## C8H24Ge2InP in P-1, triclinic
r2SCAN+rVV10 results
d_NN(C–H): 1.09 Å
d_NN(Ge–C): 1.95 Å
d_NN(In–C): 2.18 Å
d_NN(Ge–P): 2.31 Å

## Sc4Rh12P in Im-3m, cubic
r²SCAN results
average Bader charge of Sc: 1.63 e
average Bader charge of Rh: -0.56 e
average Bader charge of P: 0.20 e

## RbAgCdTe2 in I-4m2, tetragonal
r2SCAN+rVV10 results
electron effective mass in the ab plane: 0.20 m0
c-axis electron effective mass: 0.16 m0

## RuRh2IrGa4 in R-3m, rhombohedral
r²SCAN results
volume: 13.5 Å³/atom

## CuAgAu2 in P4/mmm
r²SCAN results
optical reflectivity R at 450 nm: 48 %
optical reflectivity R at 550 nm: 64 %
optical reflectivity R at 633 nm: 82 %
optical reflectivity R at 650 nm: 85 %

## SrPt3Sn2 in P6/mmm, hexagonal
r²SCAN results
N(E_F): 0.76 per eV per atom

## CaSc2S4 in Cmcm
r²SCAN results
elastic constant C11: 159 GPa
elastic constant C12: 44.9 GPa
elastic constant C13: 41.1 GPa
elastic constant C22: 128 GPa
elastic constant C23: 56.8 GPa
elastic constant C33: 128 GPa

## Y2B3C2 in Cmmm, orthorhombic
r²SCAN results
elastic constant C11: 296 GPa
elastic constant C12: -1.0 GPa
elastic constant C13: 104 GPa
elastic constant C22: 604 GPa
elastic constant C23: 19.0 GPa
elastic constant C33: 285 GPa

## VCo4Ga5 in P4/mmm, tetragonal
r²SCAN results
remark: metallic, and in good metals electrons carry most of the heat
K/G: 1.76
P-wave velocity V_P: 5.67 km/s
speed of sound (transverse waves): 3.22 km/s
Debye sound velocity v_D: 3.58 km/s
θ_Debye: 463 K
κ_ph,min: 1.3 W m-1 K-1

## La4Cu3Zn in Pmm2, orthorhombic
r²SCAN results
optical reflectivity R at 450 nm: 50 %
optical reflectivity R at 550 nm: 65 %
optical reflectivity R at 633 nm: 65 %
optical reflectivity R at 650 nm: 65 %

## Cu5Au2 in C2/m, monoclinic
r²SCAN results
worst-axis resistivity scaling figure of merit ρ_0 × λ: 8.98 ×10⁻¹⁶ Ω m²

## Ba5In4 in C2/m, monoclinic
r²SCAN results
volume: 41.5 Å³/atom